Computed values

According to PBEsol, W4Nb3 in R-3m has a bulk modulus B of 259 GPa.